Computed values

* α-cristobalite SiO2(101) with 4.9 NH2 per nm², band of the Si-N stretch of NH2 bonded to Si (mixed with the motion of the slab's own bonds; 7 modes per cell) at the reacting site before the step N-H* + HfCl4 → N-HfCl3* + HCl, 1.6 nm² cell: r²SCAN+rVV10 (remark: such values missed their lab check in r2SCAN+rVV10; one of several forms of this termination) lowest harmonic frequency in the band 871 cm⁻¹, harmonic vibrational frequency of the band's highest mode 906 cm⁻¹, harmonic wavenumber ν̃ probed by a surface-normal electric field 906 cm⁻¹, harmonic wavenumber ν̃ probed by an in-plane electric field 895 cm⁻¹
* monoclinic HfO2(001) hydroxylated to 7.6 bridged OH groups/nm², C atom (bonded to H and 2 C; one of 5 alike) of intact adsorbed aniline, adsorbate coverage of 0.95 per nm²: HSE06 ΔSCF on r²SCAN+rVV10 geometries (remark: its lab check passed, but had no case like this) C 1s BE (vs. E_vac of the adsorbate-free surface, one-point calibration to experiment) 289.95 eV